DFT results

## slab model of the monoclinic Hf$_{0.5}$Zr$_{0.5}$O$_2$ (001) surface (P21/c, free-standing, 6 cation layers), Hf and Zr in alternate planes, 2×1 cell, bare, doped with 1 N for O and 1 F for O per 53 Å² cell, dopants in the outermost cation layer at the face with the lower vacuum level before doping
one-shot HSE06 on r²SCAN+rVV10 orbitals and geometries results
remark: not checked against measurements; the k-mesh can miss a band edge
I$_P$ at the higher-vacuum-level face (pre-doping): 8.55 eV
ionisation energy at the face with the lower vacuum level before doping: 7.95 eV
electron affinity on the side that had the higher vacuum level in the undoped film: 3.24 eV
electron affinity at the face with the lower vacuum level before doping: 2.63 eV
calculated electronic band gap (counting any surface states): 5.31 eV

## vacuum-separated HfO$_2$ (011) slab containing 8 cation planes and constructed from the nonpolar orthorhombic structure (space group Pbcn), indexed with a = 4.9 Å, b = 5.7 Å, c = 5.2 Å, coverage of 2 H$_2$O per 38 Å² on each surface
r²SCAN+rVV10 results
remark: the same calculation in HSE06 missed its lab check; sensitive to the arrangement of H; the k-mesh can miss a band edge
IP (bulk VBM, higher-vacuum-level side): 7.58 eV
ionisation energy from the bulk band edge (face with the lower vacuum level): 7.55 eV